Simulation summary

* tetragonal Fe2Pt(001) surface [I41/amd], 22.6 Å film: MEAM (force field) surface energy 2.81 J/m²
* beta-nickel diarsenide(100) surface, 7.1 Å film: DFT-LDA (remark: doubtful: it includes the strain energy of another functional's geometry) surface energy 1.63 J/m²
* orthorhombic BaCu2Ga5(010) surface [Immm], 10.6 Å film: r²SCAN+SOC (remark: doubtful: it includes the strain energy of another functional's geometry) surface energy 0.92 J/m²
* cubic CsBaIrH6(110) surface [F-43m], 11.7 Å film: r²SCAN surface energy 0.24 J/m²
* cubic Nb2MoCo(110) surface [Fm-3m], 6.6 Å film: HSE (remark: doubtful: it includes the strain energy of another functional's geometry) surface energy 2.65 J/m²
* L12 Pd3Ag(111) surface, 9.0 Å film: vdW-DF-cx (remark: doubtful: it includes the strain energy of another functional's geometry) surface energy 1.72 J/m²
* monoclinic Sr3Au4Al2(010) surface [C2/m], 9.1 Å film: r²SCAN+rVV10 (remark: doubtful: it includes the strain energy of another functional's geometry) surface energy 1.02 J/m²
* Fe5Ge [P-3m1], (11-20) surface, 8.0 Å film: vdW-DF-cx (remark: doubtful: it includes the strain energy of another functional's geometry) surface energy 2.70 J/m²
* monoclinic sodium cyanamide (Na2CN2) [C2/m], (010) face, 14.8 Å film: HSE surface energy 0.29 J/m²
* tetragonal Ti3W2Zn(110) surface [P4/mmm], 9.0 Å film: WC (remark: doubtful: it includes the strain energy of another functional's geometry) surface energy 2.59 J/m²
* tetragonal HfTiGe(001) surface [I4/mmm], 22.1 Å film: r²SCAN surface energy 1.87 J/m²
* orthorhombic Ba6Mg5Ag(010) surface [Cmmm], 9.0 Å film: AM05 (remark: doubtful: it includes the strain energy of another functional's geometry) surface energy 0.61 J/m²
* orthorhombic ZrSSe(010) surface [Pnma], 7.7 Å film: PET-MAD-S 1.6 (machine-learned potential) surface energy 0.81 J/m²
* monoclinic Mg3ZnAl(001) surface [C2/m], 8.3 Å film: rev-vdW-DF2 (remark: doubtful: it includes the strain energy of another functional's geometry) surface energy 0.87 J/m²
* tetragonal Nb4Mo(110) surface [I4/m], 10.3 Å film: mBEEF (remark: doubtful: it includes the strain energy of another functional's geometry) surface energy 2.44 J/m²
* ZnCN2 [I-42d], (110) surface, 6.2 Å film: GGA-PBEsol surface energy 0.34 J/m²
* Cd4HgS4Se [R3m], (11-20) surface, 8.3 Å film: r²SCAN surface energy 0.38 J/m²
* LiInSi2O6 [C2/c], (001) surface, 7.6 Å film: mBEEF (remark: doubtful: it includes the strain energy of another functional's geometry) surface energy 1.49 J/m²
* Co4ZnGa3 [R-3m], (11-20) surface, 4.0 Å film: MACE-MPA-0 (machine-learned potential) surface energy 1.56 J/m²
* monoclinic K2HgCl4(001) surface [C2/m], 20.6 Å film: SCAN+rVV10 (remark: doubtful: it includes the strain energy of another functional's geometry) surface energy 0.17 J/m²
* hexagonal magnesia (MgO) [P63mc], (11-20) face, 8.1 Å film: SCAN (remark: doubtful: it includes the strain energy of another functional's geometry) surface energy 1.56 J/m² [observed: MgO (Fm-3m): mean surface energy 1 J/m² (298 K, in vacuum)]
* Ti4Nb4Ir [I4/mmm], (110) surface, 13.6 Å film: HSE (remark: doubtful: it includes the strain energy of another functional's geometry) surface energy 2.27 J/m²
* monoclinic W3Al8(100) surface [C2/m], 13.4 Å film: r²SCAN surface energy 2.52 J/m²
* hexagonal La3NiSn(10-10) surface [P63/mmc], 19.2 Å film: r²SCAN surface energy 0.61 J/m²